DFT results

Compound; Symmetry; Theory; Result
TaSe₃; P2₁/m; r²SCAN+rVV10; "elastic shear modulus 29.9 GPa; Young's modulus 75.9 GPa; ν 0.27; density 8.13 g/cm3; bulk modulus (K) 48.5 GPa; universal anisotropy 3.6"
Ba₂AgIn₃Al₄; P4̄m2; DFT-r2SCAN; mean imaginary dielectric constant ε₂ due to interband transitions at wavelengths of 800 to 2500 nm 27
Ca₂ZnIn₅; I4/mmm; DFT-r2SCAN; density of states at the Fermi energy 0.43 per eV per atom
Ru₂I₃Br₃; Pm; r²SCAN+rVV10; "electric field gradient V_zz at Ru 14.6 ×10²¹ V/m²; EFG asymmetry (Ru) 0.29; magnitude of C_Q(Ru) 163 MHz; highest Ru NQR frequency 48.0 MHz"
LaY₂Sc₂; P4/mbm; DFT-r2SCAN; "shortest Sc–Sc distance 3.15 Å; nearest-neighbour bond length d(Y–Sc) 3.27 Å; shortest La–La distance 3.61 Å"
Ca3PtGa3Sn2; P-62m; DFT-r2SCAN; "nearest-neighbour bond length d(Pt–Ga) 2.75 Å; nearest-neighbour bond length d(Ga–Sn) 2.90 Å; nearest-neighbour bond length d(Ca–Pt) 2.94 Å"
TbCrTeO₆; P3̄1c; r²SCAN+U; "m*_DOS (electrons) 0.92 m_e; N_c at 300 K 2.2e+19 cm^-3; CB1–CB2 separation within the CBM spin channel 0.00 eV; m_h 4.6 m_e; hole density-of-states effective mass 5.6 m_e; effective density of states for holes at T = 300 K 3.3e+20 cm^-3"
K3LaNp2Te6; C2/m; r²SCAN+rVV10 shifted to the HSE06 gap; "refractive index at 589 nm for light polarized nearly perpendicular to the ab plane 2.52; refractive index at 589 nm in a direction 7° from the a axis 3.02; index of refraction along b at a wavelength of 589 nm 3.36"